Calculated properties

Within optB86b-vdW, SnPdMgSrGe (space group No. 20) is found to have a formation energy of -0.60 eV atom⁻¹. Al2Si2O7 (space group No. 12) was studied in SevenNet-l3i5 (machine-learned potential) (remark: without LO-TO splitting), where its highest optical phonon frequency at Γ equals 1226 cm^-1. Within PBEsol+DMFT, vanadium selenide (VSe4) (space group No. 124) (with the lattice vectors of NbSe4) is found to have a largest paramagnetic-state d-shell local moment at long times of 0.458 μ_B, a highest instantaneous on-site magnetic moment of the d electrons of 1.887 μ_B and a QP mass enhancement of 1.455. Within DFT-LDA, SnGe6C (space group No. 156) (+1.5% strain applied along the [0001] axis) is found to have a theoretical E_g of 0.00 eV.